Simulation summary

[HSE06] BeSb2F12 in P1: calculated electronic band gap of a single layer = 7.22 eV
[r2SCAN with HSE06 band edges] TmPtSb in F-43m, Se on Sb's site, in the growth that favours it most: E_f(q = +1, EF = E_VBM) = 1.57 eV, E_f(q = 0, EF = E_VBM) = 2.18 eV
[r2SCAN] Ag6SiO4(SO4) in I4_1/amd: energy above the convex hull = 0.0 meV per atom, crystal binding energy relative to isolated atoms = 4.05 eV/atom, theoretical density = 6.39 g/cm3
[HSE06] zirconium oxide (Zr6O11) in Pmm2, (0 1 1) slab, terminated by O over 2 Zr, from the bulk band edges: CBM depth below vacuum = 2.54 eV